First-principles data

VFe3N (P4/mmm), -1.5% biaxial strain in the (110) plane by LDA → theoretical bandgap energy 0.00 eV
I$_2$KLiO$_8$ (R$\bar{3}$m, #166), 5 GPa by PBE0@PBE → theoretical bandgap energy 4.66 eV
HfO$_8$Ti$_2$Zr (Cmm2, #35), +1% [100] uniaxial strain, lateral dimensions fixed by HSE06 → theoretical bandgap energy 3.88 eV
α-AlF3 (R-3c), +0.75% shear strain between [1-100] and [11-20] by PBEsol → theoretical bandgap energy 7.78 eV; vs experimental value: unstrained AlF3 (R-3c): band gap = 11.0 eV (approximate value)
BaCa$_2$F$_6$ (P$\bar{3}$m1, #164), -1.6% biaxial strain parallel to (0001) by HSE06@PBE → theoretical bandgap energy 8.88 eV
NiPtSi$_2$ (Pmc2$_1$, #26), -0.75% biaxial strain parallel to (001) by RPBE → theoretical bandgap energy 0.00 eV
FeNi (P4mm, #99), -1.5% biaxial strain parallel to (001) by PBEsol → theoretical bandgap energy 0.00 eV
SnPtS3Se (P3m1), -2.4% biaxial strain in the (0001) plane, other dimensions held by HSE06 → theoretical bandgap energy 1.28 eV
CuIn (P4/mmm, #123) by r2SCAN → theoretical bandgap energy 0.00 eV
Al$_3$In$_5$N$_8$ (C2/m, #12), +0.5% biaxial strain parallel to (010) by r2SCAN → theoretical bandgap energy 1.61 eV
O$_8$Ti$_3$Zr (Cm, #8) by LDA → theoretical bandgap energy 2.23 eV
CdKSb (P4/nmm, #129), +3% biaxial strain parallel to (001) by PBE0 → theoretical bandgap energy 0.00 eV
C$_2$SiZr (R3m, #160), +1.2% biaxial strain parallel to (0001) by PBE+SOC → theoretical bandgap energy 1.01 eV
sulvanite Cu3NbS4 (P-43m), +1% uniaxial strain along [001] by LDA → theoretical bandgap energy 1.64 eV
CoGa$_5$Hf (P4/mmm, #123) by PBE → theoretical bandgap energy 0.00 eV
GeLa$_2$O$_6$Pt (R$\bar{3}$, #148), cell parameters taken from La$_2$PtSiO$_6$ by PW91 → theoretical bandgap energy 0.00 eV
ScFe5 (P6/mmm), at 4 GPa by PBE → theoretical bandgap energy 0.00 eV
layered lithium cobalt dioxide by HSE06 → theoretical bandgap energy 4.06 eV
B3SbP4 (P-4m2), on the lattice of B3AlP4 by r2SCAN → theoretical bandgap energy 0.00 eV
SSeSn, ultrathin sheet by HSE06 → theoretical bandgap energy 1.67 eV
MgO$_6$Sc$_2$Si (P$\bar{6}$m2, #187), 3 GPa by GW (G0W0@PBEsol) → theoretical bandgap energy 3.87 eV
Hg$_2$SeTe (P3m1, #156), cell parameters taken from Cd$_2$SeTe by r²SCANh (remark: doubtful: the k-mesh, or the interpolation on it, may be too coarse) → theoretical bandgap energy 0.24 eV
trigonal potassium germanium fluoride, +1% [0001] uniaxial strain, lateral dimensions fixed by HSE06@PBE → theoretical bandgap energy 8.44 eV
NbO$_5$Ta (Pmn2$_1$, #31), +0.75% biaxial strain parallel to (010) by HSE06@PBE → theoretical bandgap energy 3.90 eV